Simulation summary

With r2SCAN+rVV10, we obtain for a single Ag adatom on Ru(0001) under 3% of biaxial tension a d_min(adatom–Ru) at the lowest-energy adsorption site of 2.73 angstrom, a vertical adatom height in the most favourable adsorption site, referenced to the clean surface's outermost atom of 2.18 angstrom, a Bader charge in the ground-state adsorption site of 0.00 e, a magnitude of the adatom's Hirshfeld magnetic moment (spin only) at the lowest-energy site of 0.00 Bohr magnetons and an E_hcp − E_fcc of -0.014 eV.